At the PBEsol+SOC level, the V-Cu compound V3Cu2 [No. 139] (at 4 GPa) shows a calculated energy gap of 0.00 eV.
At the LDA level, TlVF6 (thallium vanadium fluoride) [No. 166] (in the TlTaF6 lattice) shows a calculated minimum vertical band gap of 2.099 eV.
According to HSE06, Nb2VAu [Ama2] has a magnetic moment of 0.36 Bohr magnetons per atom.
According to DSH+SOC, half-Heusler BiCoZr (+1% [110] uniaxial strain) has a calculated energy gap of 0.78 eV.
At the HSE06 level, the Ba-Sr-Ca-Mg compound BaSr2Ca3Mg6 [No. 12] shows a formation energy of -0.04 eV atom⁻¹.
According to HSE06, Mo2NbSb [P42/mmc] has an electronic density of states near the Fermi level (within about 0.2 eV) of 0.460 states/eV per atom.
At the optB86b-vdW level, the Ti-Pd-Sn compound TiPd2Sn [No. 123] shows an electronic density of states near the Fermi level (within about 0.2 eV) of 0.366 states/eV per atom and a Fermi-surface average of vF of 5.057 10⁵ m/s.
At the PET-MAD-S 1.6 (machine-learned potential) level, AsRhSe [No. 198] shows a lowest optical phonon frequency at Γ (imaginary shown as negative) of 119.9 cm^-1, a directionally averaged lattice thermal conductivity κL at 300 K of 27.43 W/(m K) and a mean κ_lat of the monoisotopic crystal at T = 300 K of 29.16 W/(m K).
According to MS1, Cs2NaCdF6 [Fm-3m] (+3.6% biaxial strain in the (001) plane, other dimensions held) has an electronic density of states near the Fermi level (within about 0.2 eV) of 0.900 states/eV per atom, a strain energy Es of 8.734 meV/atom and an average of the two in-plane principal stresses (tension taken as positive) of 2.235 GPa.
According to HSE06, the La-Rh-Pb compound LaRhPb3 [No. 107] has a formation energy of -0.50 eV atom⁻¹.
At the BEEF-vdW level, Ag2HgS2Se2Sn [No. 42] shows a lowest optical phonon frequency at Γ (imaginary shown as negative) of 15.35 cm^-1.
According to LDA, CdMgSSe [No. 160] (+0.75% (0001) biaxial strain) has a volume of 24.8 Å3/atom.